- bare (0001)-oriented Ru relative to (0001)-oriented β-Si₃N₄ with surface group densities of 6.0 nm⁻² for OH and 6.0 nm⁻² for NH, initial uptake of tricarbonyl(trimethylenemethane)ruthenium with no inhibitor, precursor at 10 Pa: transition-state theory on optB88-vdW//r2SCAN+rVV10 (no better than guessing on published processes) (remark: r2SCAN+rVV10 missed its lab check on sticking probabilities; first steps on ideal surfaces, not a film's selectivity; the limits are for a further step that takes 1 s or no time; the slab has a lower form; this approach missed its lab check on selectivity; uptake on Ru(0001) may be too high; uptake on hydroxylated Si3N4 may be too low) lower bound on log₁₀(r_Ru(0001)/r_Si₃N₄) for hydroxylated Si₃N₄ at 250 °C 11.2, lower bound on log₁₀(r_Ru(0001)/r_Si₃N₄) for hydroxylated Si₃N₄ at 350 °C 10.2, upper limit of log10 of the uptake rate on Ru(0001) over that on hydroxylated Si₃N₄ at 250 °C 12.5, upper limit of log10 of the uptake rate on Ru(0001) over that on hydroxylated Si₃N₄ at 350 °C 12.3